Si2WGeO8 (I-42m) by rev-vdW-DF2 (remark: doubtful: the cell and its end members may not have kept one structure) -> mixing enthalpy with respect to P-4m2 SiGeO4 and P-4m2 SiWO4 31.63 meV per atom